First-principles data

v2-sregTM run on CoPd4Zn (P4/mmm, #123), under 6 GPa finished: density of states within about 0.2 eV of the Fermi energy = 0.653 states/eV per atom, spin polarisation near the Fermi level = -46.69 %, maximum spin magnetic moment on a single atom = 2.052 μB